Computed values

C₁₃H₁₆O₃ [P2₁] was studied in r2SCAN+rVV10, where its calculated least direct gap equals 4.51 eV.
Within r2SCAN+rVV10, Sr₆Sb₃As [P2₁/c] is found to have a calculated least direct gap of 1.21 eV and a calculated band gap with spin-orbit coupling of 1.14 eV.
Within HSE06 hybrid DFT, Na₂V₃SeS₆ [Amm2] is found to have a calculated least direct gap of 1.10 eV.
Within GW (G0W0 from r2SCAN), Ag₂MgSnTe₄ [I4̄] is found to have a calculated least direct gap of 1.19 eV, a quasiparticle weight at valence top of 0.74, a quasiparticle weight at conduction bottom of 0.76, a calculated band gap with spin-orbit coupling of 1.01 eV and a calculated least direct gap with spin-orbit coupling of 1.01 eV.